Simulation summary

## Pt9In2Bi (P4/mmm), neutral Pt vacancy (site 2 of 4), 24-atom cell
HSE06 results
D(E) averaged from about 0.4 eV below to about 0.4 eV above EF: 0.340 states/eV per atom

## zirconium disilicide (ZrSi2) (C2/c), Li_Si defect (next to 4 Si and 4 Zr), substitution level 1/20
HSE06 results
D(E) averaged from about 0.4 eV below to about 0.4 eV above EF: 0.191 states/eV per atom

## Ge3Si3Ti10 (Amm2), V_Si^{0} defect (site 2 of 2), calculated in a cell of 32 atoms
HSE06 results
D(E) averaged from about 0.4 eV below to about 0.4 eV above EF: 0.532 states/eV per atom

## Cu2In (Fd-3m), Cd_In defect, substitution level 1/8
r²SCAN results
remark: doubtful
D(E) averaged from about 0.4 eV below to about 0.4 eV above EF: 0.322 states/eV per atom